[MACE-MPA-0 (machine-learned potential)] Ru₂CSi (space group P2₁): volume = 12.3 Å³ per atom
[PBE] Ge₃Si₅ (space group P3m1) (remark: doubtful: the gap is so narrow that the bands may be inverted): mean electron mass = 0.31 electron masses